Calculations on Pr$_{2}$W$_{2}$O$_{9}$ (space group P2$_{1}$/c, No. 14) with DFT (r2SCAN) yield a hole mass (at 17° from c) of 2.4 m_e, a hole mass (at 17° from the normal to the bc plane) of 12 m_e and a hole mass (along b) of 23 m_e.
With DFT (r2SCAN), we obtain for Cs$_{2}$BaSrF$_{6}$ (space group P2$_{1}$/c, No. 14) a hole mass (at 8° from [10−1]) of 3.7 m_e, a hole mass (at 27° from the normal to the bc plane) of 3.8 m_e and a hole mass (along b) of 3.8 m_e.
With DFT (r2SCAN), we obtain for BaY$_{2}$Si$_{2}$O$_{7}$F$_{2}$ (space group P$\bar{1}$, No. 2) a hole mass (at 4° from a) of 5.7 m_e and a hole mass (at 9° from the normal to the ac plane) of 8.5 m_e.
Calculations on TiGeSe$_{3}$ (space group P$\bar{1}$, No. 2) with r2SCAN+rVV10 yield a hole mass (at 5° from [1−10]) of 0.53 m_e, a hole mass (at 12° from [110]) of 1.8 m_e and a hole mass (at 11° from the normal to the ab plane) of 6.2 m_e.
With DFT (r2SCAN), we obtain for TlIF6 (space group R-3m) a hole mass (in the ab plane) of 1.1 m_e and a hole mass (along c) of 8.3 m_e.
With DFT (r2SCAN), we obtain for MgHfMoO$_{6}$ (space group P4$_{2}$nm, No. 102) a hole mass (in the ab plane) of 1.9 m_e and a hole mass (along c) of 2.6 m_e.
Calculations on triclinic Mg$_{2}$V$_{2}$O$_{7}$ with DFT (r2SCAN) yield a hole mass (at 16° from a) of 6.2 m_e, a hole mass (at 30° from the normal to the ab plane) of 7.3 m_e and a hole mass (at 13° from the normal to the ac plane) of 13 m_e.
Calculations on La$_{7}$CoCl$_{12}$ (space group R$\bar{3}$, No. 148) with r2SCAN+rVV10 yield a hole mass (in the ab plane) of 2.4 m_e and a hole mass (along c) of 7.3 m_e.